- zinc-blende SiGe (F-43m), Zn on Si's site, an ordered alloy, in its lowest form at each charge: hybrid DFT (HSE06) (remark: not checked against measurements) formation energy change ΔE_form at the VBM for defect charge -2 and a -1.5% hydrostatic change in cell volume 30 meV, formation energy change ΔE_form at the VBM for defect charge -2 and a +1.5% hydrostatic change in cell volume -33 meV, change in defect formation energy at -2% biaxial strain in the (001) plane, most favorable orientation, charge state -2, Fermi level at the VBM -156 meV, change in defect formation energy at +2% biaxial strain in the (001) plane, most favorable orientation, charge state -2, Fermi level at the VBM -413 meV, ΔE_form (-1% strain, uniaxial stress ∥ [110], q = -2, E_F at VBM, most stable orientation) -131 meV, ΔE_form (+1% strain, uniaxial stress ∥ [110], q = -2, E_F at VBM, most stable orientation) -97 meV
- α-quartz SiO2 (P3221), interstitial Pt, in its lowest form at each charge: hybrid DFT (HSE06) (remark: not checked against measurements) formation energy relative to the unstrained crystal at -1.5% hydrostatic volume strain, defect charge 0 74 meV, formation energy relative to the unstrained crystal at +1.5% hydrostatic volume strain, defect charge 0 -72 meV, change in defect formation energy at -2% biaxial strain in the (001) plane for charge state 0 180 meV, change in defect formation energy at +2% biaxial strain in the (001) plane for charge state 0 -152 meV, change in defect formation energy at -1% strain under uniaxial stress along [100] for charge state 0, most favorable orientation 22 meV, change in defect formation energy at +1% strain under uniaxial stress along [100] for charge state 0, most favorable orientation -71 meV
- 4H-silicon carbide, complex of a C antisite on the Si site and a F atom occupying a C lattice site, in its lowest form at each charge: hybrid DFT (HSE06) (remark: not checked against measurements) formation energy change ΔE_form at the VBM for defect charge +2 and a -1.5% hydrostatic change in cell volume -84 meV, formation energy change ΔE_form at the VBM for defect charge +2 and a +1.5% hydrostatic change in cell volume 77 meV, change in defect formation energy at -2% biaxial strain in the (001) plane for charge state +2, with the Fermi level at the VBM -4 meV, change in defect formation energy at +2% biaxial strain in the (001) plane for charge state +2, with the Fermi level at the VBM 258 meV, ΔE_form (-1% strain, uniaxial stress ∥ [100], q = +2, E_F at VBM, most stable orientation) -1 meV, ΔE_form (+1% strain, uniaxial stress ∥ [100], q = +2, E_F at VBM, most stable orientation) 36 meV
- rock-salt ZrN (Fm-3m), H on N's site: DFT-PBEsol (remark: not checked against measurements) change in defect formation energy at -1.5% volumetric strain under hydrostatic deformation -4 meV, change in defect formation energy at +1.5% volumetric strain under hydrostatic deformation -2 meV, ΔE_f at -2% biaxial strain in the (001) plane -59 meV, ΔE_f at +2% biaxial strain in the (001) plane -47 meV, formation energy change ΔE_form (uniaxial stress ∥ [100], -1% strain) -9 meV, formation energy change ΔE_form (uniaxial stress ∥ [100], +1% strain) -8 meV
- wurtzite gallium nitride, Ru interstitial, in its lowest form at each charge: hybrid DFT (HSE06) (remark: not checked against measurements) formation energy change ΔE_form at the VBM for defect charge +2 and a -1.5% hydrostatic change in cell volume 248 meV, formation energy change ΔE_form at the VBM for defect charge +2 and a +1.5% hydrostatic change in cell volume -237 meV, change in defect formation energy at -2% biaxial strain in the (001) plane for charge state +2, with the Fermi level at the VBM 806 meV, change in defect formation energy at +2% biaxial strain in the (001) plane for charge state +2, with the Fermi level at the VBM -473 meV, ΔE_form (-1% strain, uniaxial stress ∥ [100], q = +2, E_F at VBM, most stable orientation) 208 meV, ΔE_form (+1% strain, uniaxial stress ∥ [100], q = +2, E_F at VBM, most stable orientation) -58 meV
- rock-salt titanium carbide, In atom occupying a Ti lattice site: DFT-PBEsol (remark: not checked against measurements) change in defect formation energy at -1.5% volumetric strain under hydrostatic deformation 185 meV, change in defect formation energy at +1.5% volumetric strain under hydrostatic deformation -180 meV, ΔE_f at -2% biaxial strain in the (001) plane 376 meV, ΔE_f at +2% biaxial strain in the (001) plane -377 meV, formation energy change ΔE_form (uniaxial stress ∥ [100], -1% strain) 76 meV, formation energy change ΔE_form (uniaxial stress ∥ [100], +1% strain) -78 meV
- germanium-I, substitutional Cr, in its lowest form at each charge: hybrid DFT (HSE06) (remark: a doubtful electronic state) formation energy change ΔE_form at the VBM for defect charge -2 and a -1.5% hydrostatic change in cell volume 54 meV
- L12 scandium trialuminide, P atom occupying an Al lattice site: DFT-PBEsol (remark: not checked against measurements) change in defect formation energy at -1.5% volumetric strain under hydrostatic deformation -29 meV, change in defect formation energy at +1.5% volumetric strain under hydrostatic deformation 26 meV, formation energy shift under -2% in-plane biaxial strain on (001), energetically preferred orientation -178 meV, formation energy shift under +2% in-plane biaxial strain on (001), energetically preferred orientation -17 meV, formation energy at -1% strain under [100] uniaxial stress relative to the unstrained crystal, energetically most favourable orientation -34 meV, formation energy at +1% strain under [100] uniaxial stress relative to the unstrained crystal, energetically most favourable orientation -31 meV
- m-hafnium oxide, complex of a F atom occupying an O lattice site and a N interstitial, in its lowest form at each charge: hybrid DFT (HSE06) (remark: the pair may not be bound; not checked against measurements) formation energy change ΔE_form at the VBM for defect charge +2 and a -1.5% hydrostatic change in cell volume 64 meV, formation energy change ΔE_form at the VBM for defect charge +2 and a +1.5% hydrostatic change in cell volume -80 meV, change in defect formation energy at -2% biaxial strain in the (001) plane for charge state +2, with the Fermi level at the VBM 62 meV, change in defect formation energy at +2% biaxial strain in the (001) plane for charge state +2, with the Fermi level at the VBM -133 meV, strain-induced shift in formation energy for charge state q = +2 with E_F at the valence band maximum, uniaxial stress along [100], ε = -1% -27 meV, strain-induced shift in formation energy for charge state q = +2 with E_F at the valence band maximum, uniaxial stress along [100], ε = +1% 24 meV
- B20 CoSi (P213), S on Si's site: DFT-PBEsol (remark: not checked against measurements) change in defect formation energy at -1.5% volumetric strain under hydrostatic deformation 6 meV, change in defect formation energy at +1.5% volumetric strain under hydrostatic deformation -8 meV, ΔE_f at -2% biaxial strain in the (001) plane -20 meV, ΔE_f at +2% biaxial strain in the (001) plane -45 meV, formation energy change ΔE_form (uniaxial stress ∥ [100], -1% strain) -2 meV, formation energy change ΔE_form (uniaxial stress ∥ [100], +1% strain) -6 meV
- α-alumina, oxygen divacancy, in its lowest form at each charge: hybrid DFT (HSE06) (remark: the supercell may bias an open shell's anisotropy; not checked against measurements) formation energy change ΔE_form at the VBM for defect charge +1 and a -1.5% hydrostatic change in cell volume -6 meV, formation energy change ΔE_form at the VBM for defect charge +1 and a +1.5% hydrostatic change in cell volume -6 meV, change in defect formation energy at -2% biaxial strain in the (001) plane for charge state +1, with the Fermi level at the VBM -24 meV, change in defect formation energy at +2% biaxial strain in the (001) plane for charge state +1, with the Fermi level at the VBM 131 meV, ΔE_form (-1% strain, uniaxial stress ∥ [100], q = +1, E_F at VBM, most stable orientation) -17 meV, ΔE_form (+1% strain, uniaxial stress ∥ [100], q = +1, E_F at VBM, most stable orientation) 15 meV
- anatase titanium dioxide, complex of a Ti vacancy and a H interstitial, in its lowest form at each charge: hybrid DFT (HSE06) (remark: not checked against measurements) formation energy change ΔE_form at the VBM for defect charge -3 and a -1.5% hydrostatic change in cell volume 56 meV, change in defect formation energy at -2% biaxial strain in the (001) plane for charge state -3, with the Fermi level at the VBM 472 meV, ΔE_form (-1% strain, uniaxial stress ∥ [100], q = -3, E_F at VBM, most stable orientation) 107 meV
- IGZO (P2/m), complex of a Li atom occupying a Zn lattice site and a Si atom occupying a Ga lattice site, with its cations ordered, in its lowest form at each charge: hybrid DFT (HSE06) (remark: the supercell may bias an open shell's anisotropy; not checked against measurements) formation energy change ΔE_form at the VBM for defect charge +1 and a -1.5% hydrostatic change in cell volume -22 meV, formation energy change ΔE_form at the VBM for defect charge +1 and a +1.5% hydrostatic change in cell volume 8 meV, change in defect formation energy at -2% biaxial strain in the (001) plane for charge state +1, with the Fermi level at the VBM -403 meV, change in defect formation energy at +2% biaxial strain in the (001) plane for charge state +1, with the Fermi level at the VBM 345 meV, strain-induced shift in formation energy for charge state q = +1 with E_F at the valence band maximum, uniaxial stress along [100], ε = -1% -27 meV, strain-induced shift in formation energy for charge state q = +1 with E_F at the valence band maximum, uniaxial stress along [100], ε = +1% 24 meV
- ordered Hf0.5Zr0.5O2 (Pc), complex of a W atom occupying a Hf lattice site and a Hf vacancy, an ordered alloy, in its lowest form at each charge: hybrid DFT (HSE06) (remark: the supercell may bias an open shell's anisotropy; not checked against measurements) formation energy change ΔE_form at the VBM for defect charge -3 and a -1.5% hydrostatic change in cell volume 99 meV, change in defect formation energy at -2% biaxial strain in the (001) plane for charge state -3, with the Fermi level at the VBM -53 meV, strain-induced shift in formation energy for charge state q = -3 with E_F at the valence band maximum, uniaxial stress along [100], ε = -1% -53 meV
- c-boron nitride, N vacancy, in its lowest form at each charge: hybrid DFT (HSE06) (remark: not checked against measurements) formation energy relative to the unstrained crystal at -1.5% hydrostatic volume strain, defect charge 0 -54 meV, formation energy relative to the unstrained crystal at +1.5% hydrostatic volume strain, defect charge 0 43 meV, strain-induced change in formation energy of the defect in charge state 0, most favourable orientation, (001) biaxial strain of -2% -488 meV, change in defect formation energy at -1% strain under uniaxial stress along [110] for charge state 0, most favorable orientation -118 meV, change in defect formation energy at +1% strain under uniaxial stress along [110] for charge state 0, most favorable orientation -29 meV
- MnP-type nickel monosilicide, Sc atom occupying a Ni lattice site: DFT-PBEsol (remark: not checked against measurements) change in defect formation energy at -1.5% volumetric strain under hydrostatic deformation 224 meV, change in defect formation energy at +1.5% volumetric strain under hydrostatic deformation -220 meV, ΔE_f at -2% biaxial strain in the (001) plane 204 meV, ΔE_f at +2% biaxial strain in the (001) plane -271 meV, formation energy change ΔE_form (uniaxial stress ∥ [100], -1% strain) 40 meV, formation energy change ΔE_form (uniaxial stress ∥ [100], +1% strain) -41 meV
- hcp ruthenium (P6_3/mmc), substitutional Mg: DFT-PBEsol (remark: this method missed its lab check) change in defect formation energy at -1.5% volumetric strain under hydrostatic deformation 73 meV, change in defect formation energy at +1.5% volumetric strain under hydrostatic deformation -81 meV, ΔE_f at -2% biaxial strain in the (001) plane 42 meV, ΔE_f at +2% biaxial strain in the (001) plane -92 meV, formation energy change ΔE_form (uniaxial stress ∥ [100], -1% strain) 6 meV, formation energy change ΔE_form (uniaxial stress ∥ [100], +1% strain) -16 meV
- B4 zinc oxide, Sb atom occupying a Zn lattice site, in its lowest form at each charge: hybrid DFT (HSE06) (remark: not checked against measurements) formation energy change ΔE_form at the VBM for defect charge +3 and a -1.5% hydrostatic change in cell volume 264 meV, formation energy change ΔE_form at the VBM for defect charge +3 and a +1.5% hydrostatic change in cell volume -262 meV, change in defect formation energy at -2% biaxial strain in the (001) plane for charge state +3, with the Fermi level at the VBM 554 meV, change in defect formation energy at +2% biaxial strain in the (001) plane for charge state +3, with the Fermi level at the VBM -594 meV, ΔE_form (-1% strain, uniaxial stress ∥ [100], q = +3, E_F at VBM, most stable orientation) 130 meV, ΔE_form (+1% strain, uniaxial stress ∥ [100], q = +3, E_F at VBM, most stable orientation) -35 meV
- aluminum (Fm-3m), substitutional Mg: DFT-PBEsol (remark: this method missed its lab check) change in defect formation energy at -1.5% volumetric strain under hydrostatic deformation 38 meV, change in defect formation energy at +1.5% volumetric strain under hydrostatic deformation -38 meV, ΔE_f at -2% biaxial strain in the (111) plane 70 meV, ΔE_f at +2% biaxial strain in the (111) plane -45 meV, formation energy change ΔE_form (uniaxial stress ∥ [100], -1% strain) 10 meV, formation energy change ΔE_form (uniaxial stress ∥ [100], +1% strain) -5 meV
- zinc-blende indium phosphide (F-43m), complex of an O atom occupying a P lattice site and an O atom occupying a P lattice site, in its lowest form at each charge: hybrid DFT (HSE06) formation energy change ΔE_form at the VBM for defect charge +2 and a -1.5% hydrostatic change in cell volume -134 meV, formation energy change ΔE_form at the VBM for defect charge +2 and a +1.5% hydrostatic change in cell volume 118 meV, change in defect formation energy at -2% biaxial strain in the (001) plane, most favorable orientation, charge state +2, Fermi level at the VBM -62 meV, change in defect formation energy at +2% biaxial strain in the (001) plane, most favorable orientation, charge state +2, Fermi level at the VBM 351 meV, ΔE_form (-1% strain, uniaxial stress ∥ [110], q = +2, E_F at VBM, most stable orientation) 11 meV, ΔE_form (+1% strain, uniaxial stress ∥ [110], q = +2, E_F at VBM, most stable orientation) 32 meV
- rutile germanium dioxide (P4_2/mnm), Ag atom occupying a Ge lattice site, in its lowest form at each charge: hybrid DFT (HSE06) (remark: the supercell may bias an open shell's anisotropy; not checked against measurements) formation energy relative to the unstrained crystal at -1.5% hydrostatic volume strain, defect charge 0 187 meV, formation energy relative to the unstrained crystal at +1.5% hydrostatic volume strain, defect charge 0 -180 meV, change in defect formation energy at -2% biaxial strain in the (001) plane for charge state 0 359 meV, change in defect formation energy at +2% biaxial strain in the (001) plane for charge state 0 -295 meV, formation energy relative to the unstrained crystal at -1% strain under [100] uniaxial stress, defect charge 0 42 meV, formation energy relative to the unstrained crystal at +1% strain under [100] uniaxial stress, defect charge 0 -48 meV
- β-silicon nitride, H interstitial, in its lowest form at each charge: hybrid DFT (HSE06) (remark: not checked against measurements) formation energy change ΔE_form at the VBM for defect charge -1 and a -1.5% hydrostatic change in cell volume 102 meV, formation energy change ΔE_form at the VBM for defect charge -1 and a +1.5% hydrostatic change in cell volume -101 meV, change in defect formation energy at -2% biaxial strain in the (001) plane for charge state -1, with the Fermi level at the VBM 282 meV, change in defect formation energy at +2% biaxial strain in the (001) plane for charge state -1, with the Fermi level at the VBM -327 meV, ΔE_form (-1% strain, uniaxial stress ∥ [100], q = -1, E_F at VBM, most stable orientation) 13 meV, ΔE_form (+1% strain, uniaxial stress ∥ [100], q = -1, E_F at VBM, most stable orientation) -102 meV
- diamond cubic silicon (Fd-3m), complex of substitutional B and substitutional Sb, in its lowest form at each charge: hybrid DFT (HSE06) formation energy relative to the unstrained crystal at -1.5% hydrostatic volume strain, defect charge 0 -57 meV, formation energy relative to the unstrained crystal at +1.5% hydrostatic volume strain, defect charge 0 54 meV, strain-induced change in formation energy of the defect in charge state 0, most favourable orientation, (001) biaxial strain of -2% -96 meV, strain-induced change in formation energy of the defect in charge state 0, most favourable orientation, (001) biaxial strain of +2% 88 meV, change in defect formation energy at -1% strain under uniaxial stress along [110] for charge state 0, most favorable orientation -27 meV, change in defect formation energy at +1% strain under uniaxial stress along [110] for charge state 0, most favorable orientation 16 meV
- CuAu-type In0.5Ga0.5As, Ga vacancy, an ordered alloy, in its lowest form at each charge: hybrid DFT (HSE06) (remark: the spin is unsure; not checked against measurements) formation energy change ΔE_form at the VBM for defect charge -1 and a -1.5% hydrostatic change in cell volume -72 meV, formation energy change ΔE_form at the VBM for defect charge -1 and a +1.5% hydrostatic change in cell volume 40 meV, change in defect formation energy at -2% biaxial strain in the (001) plane for charge state -1, with the Fermi level at the VBM -106 meV, change in defect formation energy at +2% biaxial strain in the (001) plane for charge state -1, with the Fermi level at the VBM -47 meV, formation energy at -1% strain under uniaxial stress along [100] (tetragonal axes) relative to the unstrained crystal, charge state -1, energetically most favourable orientation, Fermi level at the valence band maximum -71 meV, formation energy at +1% strain under uniaxial stress along [100] (tetragonal axes) relative to the unstrained crystal, charge state -1, energetically most favourable orientation, Fermi level at the valence band maximum -42 meV